Relaxed structures from a DFT study of Al on B's site next to B on N's site in BN (P63/mmc); at the measured lattice

They can include metastable forms, forms that only their symmetry keeps from distorting, and reference structures, such as a clean host or a free molecule. Many lattices were held, and may come from another functional. Learned potentials proposed many of the starting structures, and made any amorphous part.

A supercell with the defect (1 Al, 84 B and 83 N atoms, charge +3, net moment 1 μB), relaxed in HSE06:
168
Lattice="-8.764 6.5056 -6.661 -8.764 6.5056 6.661 8.764 6.5056 -6.661" pbc="T T T"
N -2.425 11.571 -11.394
N -1.218 13.665 -11.39
B -1.413 12.38 -10.522
N -1.321 12.322 -8.957
B -0.001 11.559 -8.665
N -0.038 10.14 -8.526
B -2.595 11.558 -8.544
B -1.297 13.805 -8.542
B -3.804 9.406 -8.352
B -1.288 9.406 -8.45
B 1.223 9.408 -8.416
N -2.544 10.14 -8.449
N 2.469 10.132 -8.401
N -3.797 12.302 -8.414
B -3.802 13.754 -8.392
N -2.542 14.475 -8.414
B -6.302 9.411 -8.302
B 3.723 9.409 -8.332
N -5.048 10.133 -8.325
B -5.059 11.574 -8.337
N -6.299 12.301 -8.318
B -6.297 13.745 -8.335
N -5.042 14.47 -8.347
B -5.038 15.917 -8.34
N -6.293 16.638 -8.341
Al -9.692 18.607 -5.917
N -6.237 5.02 -5.061
B -7.441 5.732 -5.089
N -7.467 15.895 -5.06
B -8.685 16.583 -5.089
B -6.196 16.585 -5.058
N -3.726 5.037 -5.012
N -1.219 5.043 -4.999
N 1.289 5.047 -4.987
B -4.963 5.76 -5.025
B -2.468 5.764 -5.005
B 0.032 5.769 -4.998
B 2.53 5.775 -4.973
N -7.512 7.163 -4.98
N -4.984 7.198 -5.019
N -2.475 7.209 -5.008
N 0.031 7.214 -5.006
N 2.534 7.217 -4.984
B -6.223 7.917 -4.999
B -3.722 7.93 -5.01
B -1.221 7.934 -5.01
B 1.277 7.94 -5.004
B 3.77 7.949 -4.962
N -6.237 9.356 -4.981
N -3.727 9.373 -5.004
N -1.221 9.38 -5.014
N 1.283 9.385 -5.014
N 3.788 9.387 -4.989
B -7.475 10.094 -4.96
B -4.977 10.091 -4.993
B -2.472 10.098 -5.007
B 0.031 10.105 -5.017
B 2.532 10.111 -5.01
N -9.979 11.543 -4.969
N -7.48 11.537 -4.984
N -4.979 11.537 -4.993
N -2.471 11.545 -5.003
N 0.034 11.552 -5.015
B -8.727 12.262 -4.987
B -6.226 12.26 -4.995
B -3.724 12.263 -4.999
B -1.218 12.271 -5.007
N -8.725 13.719 -5.012
N -6.226 13.711 -5.008
N -3.721 13.709 -5.002
N -1.216 13.716 -5.002
B -9.967 14.437 -4.997
B -7.471 14.423 -5.021
B -4.968 14.426 -5.012
B -2.468 14.437 -5.001
N -9.958 15.93 -4.98
N -4.966 15.875 -5.028
N 3.799 5.05 -4.936
B 5.014 5.784 -4.865
N 5.034 7.218 -4.894
B 6.264 7.951 -4.863
N -8.733 9.361 -4.901
B -9.984 10.103 -4.928
B -8.721 7.941 -4.83
N -7.556 5.794 -1.864
B -6.291 5.068 -1.759
B -7.546 7.243 -1.785
N -8.808 7.964 -1.783
N -3.792 3.626 -1.655
B -3.793 5.073 -1.672
N -5.049 5.794 -1.705
N -2.543 5.797 -1.656
N -0.039 5.798 -1.651
B -5.049 7.238 -1.689
B -2.546 7.239 -1.654
B -0.037 7.24 -1.663
N -6.305 7.96 -1.706
N -3.798 7.962 -1.654
N 1.217 7.964 -1.674
B -11.305 9.427 -1.68
B -8.803 9.423 -1.685
B -6.304 9.408 -1.658
B 1.228 9.401 -1.681
N -12.555 10.137 -1.666
N -10.053 10.138 -1.669
N -7.552 10.133 -1.656
B -15.045 11.574 -1.676
B -12.552 11.584 -1.664
B -10.051 11.588 -1.658
N -13.807 12.303 -1.668
N -11.303 12.308 -1.663
N -8.8 12.307 -1.661
B -13.808 13.748 -1.659
B -6.296 13.747 -1.65
B -11.305 13.751 -1.678
B -8.798 13.75 -1.687
N -12.558 14.473 -1.669
N -10.052 14.479 -1.714
N -7.546 14.474 -1.696
B -2.541 2.915 -1.612
B -0.038 2.917 -1.606
N -1.29 3.628 -1.616
N 1.213 3.628 -1.63
B -1.291 5.078 -1.645
B 1.21 5.075 -1.647
N -1.291 7.966 -1.646
B -3.806 9.4 -1.617
B -1.292 9.397 -1.618
N -5.049 10.13 -1.619
N -2.543 10.131 -1.552
N -0.036 10.131 -1.636
B -7.551 11.582 -1.646
B -5.056 11.572 -1.603
B 0.006 11.553 -1.571
N -6.296 12.302 -1.633
B -3.798 13.749 -1.564
N -15.064 14.469 -1.636
N -5.04 14.468 -1.63
B -2.577 11.554 -1.47
N -3.79 12.297 -1.534
B -1.288 13.788 -1.471
N -2.537 14.467 -1.539
N -1.274 12.291 -1.199
N -6.224 5.05 1.646
B -7.476 5.771 1.647
B -12.475 10.097 1.648
N -2.47 2.867 1.726
B -3.73 3.605 1.684
N -3.716 5.047 1.668
B -4.972 5.77 1.657
B -2.465 5.767 1.676
N -7.473 7.217 1.657
N -4.964 7.218 1.667
N -2.455 7.224 1.676
B -8.726 7.938 1.661
B -6.221 7.938 1.671
B -3.715 7.932 1.692
N -11.23 9.377 1.659
N -8.725 9.383 1.667
N -6.216 9.386 1.69
B -9.978 10.104 1.664
B -7.476 10.108 1.677
B -4.975 10.105 1.729
N -3.707 9.39 1.753
B -2.472 10.087 1.827
N -7.547 5.794 5.029
B -7.541 7.248 5.051
N -8.802 7.963 5.115
